Simulation summary

With hybrid DFT (HSE06), we obtain for Na$_2$Tl$_6$TeBr$_7$ (Imm2, orthorhombic) (near pair) (remark: doubtful: it includes the strain energy of another functional's geometry) a pairwise interaction energy ΔE$_{int}$ (positive = repulsive) of -1.109 eV.

Calculations on Ga$_7$HgP$_4$As$_4$ (P1, triclinic) (near pair) with MS1 (remark: doubtful: it includes the strain energy of another functional's geometry) yield a pairwise interaction energy ΔE$_{int}$ (positive = repulsive) of -0.279 eV.

Calculations on YSc6Se7S (P1) (close pair) with PET-OMat-S (machine-learned potential) yield a pairwise interaction energy ΔE$_{int}$ (positive = repulsive) of 0.192 eV.

With DFT (r2SCAN), we obtain for ordered Ta$_{0.25}$Nb$_{1.75}$C (Cm, monoclinic) (middle pair) (remark: doubtful: the cells may differ in a second way, such as a distortion that only some of them made, so their differences needn't come from the stated change) a pairwise interaction energy ΔE$_{int}$ (positive = repulsive) of -0.075 eV.

Calculations on Ti2V13W12 (I4/mmm) (close pair) with HISS (remark: doubtful: it includes the strain energy of another functional's geometry) yield a pairwise interaction energy ΔE$_{int}$ (positive = repulsive) of -0.077 eV.

Calculations on In$_3$Zn$_2$Ga$_{10}$P$_{15}$ (P1, triclinic) (near pair) with DFT (r2SCAN) (remark: doubtful) yield a pairwise interaction energy ΔE$_{int}$ (positive = repulsive) of 0.058 eV.

With r²SCAN+D3(BJ), we obtain for TiSn$_3$SAsSe$_6$ (Cm, monoclinic) (near pair) (remark: doubtful: it includes the strain energy of another functional's geometry) a pairwise interaction energy ΔE$_{int}$ (positive = repulsive) of -0.913 eV.

Calculations on Mn$_3$Al$_9$Ga (C2/m, monoclinic) (middle pair) with hybrid DFT (HSE06) (remark: doubtful: it includes the strain energy of another functional's geometry) yield a pairwise interaction energy ΔE$_{int}$ (positive = repulsive) of 0.109 eV.

With DFT-LDA, we obtain for Mg$_{19}$Sn$_2$In$_3$ (P1, triclinic) (near pair) (remark: doubtful: it includes the strain energy of another functional's geometry) a pairwise interaction energy ΔE$_{int}$ (positive = repulsive) of 0.139 eV.

With r²SCAN+rVV10, we obtain for Cs$_6$Na$_2$Pb$_7$Sb (P1, triclinic) (near pair) (remark: doubtful) a pairwise interaction energy ΔE$_{int}$ (positive = repulsive) of -0.164 eV.

With PBEsol+D3, we obtain for Cd$_6$Hg$_{12}$Zn$_3$Te$_{19}$I$_2$ (Cm, monoclinic) (near pair) (remark: doubtful: it includes the strain energy of another functional's geometry) a pairwise interaction energy ΔE$_{int}$ (positive = repulsive) of 0.521 eV.

With PET-OMat-S+D3(BJ) (machine-learned potential), we obtain for Mg3Nb2O7F (Cm) (middle pair) (remark: doubtful: the cells may differ in a second way, such as a distortion that only some of them made, so their differences needn't come from the stated change) a pairwise interaction energy ΔE$_{int}$ (positive = repulsive) of -0.171 eV.

With hybrid DFT (HSE06), we obtain for Mg12CSe11 (P1) (close pair) (remark: doubtful: it includes the strain energy of another functional's geometry) a pairwise interaction energy ΔE$_{int}$ (positive = repulsive) of -1.245 eV.

Calculations on Mg6Cd15Sb2Te19 (Cm) (close pair) with hybrid DFT (HSE06) (remark: doubtful: it includes the strain energy of another functional's geometry) yield a pairwise interaction energy ΔE$_{int}$ (positive = repulsive) of -0.819 eV.

With mBEEF, we obtain for In8P2SnAs5 (P2) (middle pair) (remark: doubtful: it includes the strain energy of another functional's geometry) a pairwise interaction energy ΔE$_{int}$ (positive = repulsive) of -0.114 eV.

With hybrid DFT (HSE06), we obtain for Zn$_2$Si$_{33}$C$_{35}$ (P1, triclinic) (near pair) (remark: doubtful: it includes the strain energy of another functional's geometry) a pairwise interaction energy ΔE$_{int}$ (positive = repulsive) of -0.112 eV.

Calculations on SrMo$_{15}$ (R$\bar{3}$m, rhombohedral) (far configuration) with PET-OMat-S (machine-learned potential) yield a pairwise interaction energy ΔE$_{int}$ (positive = repulsive) of -0.058 eV.

Calculations on MnCd$_7$As$_{16}$ (C2, monoclinic) (near pair) with PET-OMat-S (machine-learned potential) yield a pairwise interaction energy ΔE$_{int}$ (positive = repulsive) of -0.048 eV.

With hybrid DFT (HSE06), we obtain for Rb$_4$Sn$_2$Te$_9$I (Cm, monoclinic) (near pair) (remark: doubtful: it includes the strain energy of another functional's geometry) a pairwise interaction energy ΔE$_{int}$ (positive = repulsive) of -0.631 eV.

Calculations on Cd$_9$Hg$_6$Te$_2$Se$_{13}$ (Cm, monoclinic) (near pair) with r²SCAN+SOC (remark: doubtful: it includes the strain energy of another functional's geometry) yield a pairwise interaction energy ΔE$_{int}$ (positive = repulsive) of -0.084 eV.

Calculations on Rh$_6$Bi$_3$Te$_8$Se (P1, triclinic) (near pair) with SevenNet-l3i5 (machine-learned potential) (remark: doubtful) yield a pairwise interaction energy ΔE$_{int}$ (positive = repulsive) of -0.022 eV.

Calculations on Y7Sc7Te2Se12 (P1) (close pair) with DFT (r2SCAN) (remark: doubtful: the cell, or its vacuum, may be too small for this result) yield a pairwise interaction energy ΔE$_{int}$ (positive = repulsive) of -0.039 eV.

With PET-OMat-S (machine-learned potential), we obtain for Mg3Al2Pb10S15 (P1) (close pair) a pairwise interaction energy ΔE$_{int}$ (positive = repulsive) of 0.114 eV.

Calculations on Si$_{15}$Cl (Cm, monoclinic) (far configuration) with DFT (PBEsol) (remark: doubtful) yield a pairwise interaction energy ΔE$_{int}$ (positive = repulsive) of -1.761 eV.